| compound | space group | case | theory | electron affinity [eV] |
|---|---|---|---|---|
| layered LiRhO2 | R-3m, rhombohedral | (10-14) surface, top layer LiRhO2, then LiRhO2, from the bulk band edges | HSE06 | 1.89 |
| Cs2Ni(NO3)4 | P-1 | (01-1) surface, ending in O over O and 2 Cs, from the bulk band edges | HSE06 | 1.98 |